First-principles data

amorphous InGaZnO4 with 6.9 OH per nm², reaction O-Ti(NMe2)3* + H2O → O-Ti(NMe2)2(OH)* + HNMe2 (co-reactant's ligand exchange; following O-H* + Ti(NMe2)4 → O-Ti(NMe2)3* + HNMe2; the grafted Ti is bonded to two O of the surface), 1.16 nm² cell
functional: transition-state theory on HSE06-D3(BJ)//r2SCAN+rVV10
remark: r2SCAN+rVV10 missed its lab check on barriers; a higher saddle may lie on the way; one patch of a glass that a learned potential made; the products lie above the transition state
log₁₀ of the first-order rate constant for reaction from the adsorbed state, in s⁻¹, at 400 °C: 6.4

CH3C(C)NC adsorbed on Co/Si-terminated CoSi(100)
functional: rev-vdW-DF2
net atoms-in-molecules (AIM) charge of the adsorbate: -1.37 e
work function change upon adsorption at one adsorbate per 1.17 nm²: -0.15 eV
ω_max of the adsorbate (harmonic): 3041 cm⁻¹

fluorinated (101̄0)-oriented wurtzite ZnO, fluorine areal density 11.9×10¹⁴ cm⁻², ligand transfer F* + NbCl5 → Cl* + NbFCl4, which hands Cl to a top Zn atom (originally bonded to 4 F and 1 O), periodic surface cell, 1.34 nm² in area
functional: r2SCAN+rVV10
remark: the surface is metastable, as it has a lower form
Bader charge on the reacting F atom in the transition state: -0.69 e
Bader charge on the reacting Nb atom in the transition state: 2.54 e
Bader charge on the reacting Cl atom in the transition state: -0.60 e

α-aluminum oxide (R3̄c), W substituting for Al
functional: DD-RSH-CAM
remark: spin-orbit coupling matters here, and is left out; less sure for a partly filled d or f shell; the host's gap may be too wide
transition level ε(0/−) measured from the VBM: 8.54 eV
transition level ε(0/−) measured down from the CBM: 1.44 eV
transition level ε(−/2−) measured from the VBM: 8.99 eV
transition level ε(−/2−) measured down from the CBM: 0.99 eV